| Crystal | System | Method | Remark | Segregation energy of lutetium relative to the middle of the film, negative if favourable [eV per Lu] |
|---|---|---|---|---|
| unsupported 6-cation-layer Hf0.5Zr0.5O2 (-111) slab cleaved from the monoclinic P21/c phase | Hf and Zr in alternate planes, bare, 2 Lu on Hf sites and 1 O vacancy per 44 Å² cell, dopants in the second cation layer | PBEsol on r²SCAN+rVV10 geometries | the same calculation in r2SCAN+rVV10 missed its lab check; includes a move of the O vacancy to the surface | -0.498 |